Calculated properties

Formula; System; Functional; Remark; Result
EtI adsorbed on amorphous SiO2 with 4.1 F per nm²; coverage 0.69 per nm², intact; ωB97M-V//r2SCAN+rVV10; "not checked against measurements; one small patch, and a learned potential made the glass; the surface is metastable, as it has a lower form"; adsorption energy (negative if bound) -0.52 eV
Hf(OMe)4 adsorbed on Si(100)-(2×1), with one H on each dimer atom; coverage 0.85 per nm², intact; HSE06-D3//r2SCAN+rVV10; "not checked against measurements; counts from the monomer, though the vapour can be largely dimers"; adsorption energy (negative if bound) -0.59 eV
HCl adsorbed on bare bixbyite Y2O3(111); coverage 0.52 per nm², intact; r2SCAN+rVV10; "not checked against measurements; at best metastable, as a reacted form is lower in r2SCAN+rVV10"; adsorption energy (negative if bound) -0.44 eV
SiHCl3 over Ir(111) partly covered by a (2×2) O adlayer of one-quarter monolayer in fcc threefold hollows; undissociated, 0.98 molecules/nm²; rev-vdW-DF2; "not checked against measurements; partly dissociated, with a bond stretched by over 18%; at best metastable, as a reacted form is lower in r2SCAN+rVV10"; adsorption energy (negative if bound) -1.13 eV
MeOH adsorbed on hydroxylated monoclinic HfO2(-111), with 2.3 terminal OH, 2.3 bridging OH and 2.3 H2O per nm²; coverage 0.76 per nm², intact; rev-vdW-DF2//r2SCAN+rVV10; not checked against measurements; adsorption energy (negative if bound) -1.04 eV
SnCl4 adsorbed on hydroxylated α-Al2O3(0001) with 15.3 × 10¹⁴ bridging OH per cm²; undissociated, 0.73 molecules/nm²; rev-vdW-DF2//r2SCAN+rVV10; "not checked against measurements; a bond of the surface opens"; adsorption energy (negative if bound) -0.99 eV
Mo((CH3)3CN)2(N(CH3)2)2 adsorbed on Mo(110) precovered with 24.0 B per nm²; 1.75 nm² surface supercell; r2SCAN+rVV10//rev-vdW-DF2; "the same calculation in rev-vdW-DF2 missed its lab check on clean surfaces; the search may have missed a lower arrangement of the layer"; adsorption energy E_ads (negative = bound) -4.10 eV
InCl3 on (1×1)-H/Ru(0001), H at fcc sites; undissociated, 0.99 molecules/nm²; rev-vdW-DF2; "not checked against measurements; counts from the monomer, though the vapour can be largely dimers"; adsorption energy (negative if bound) -0.83 eV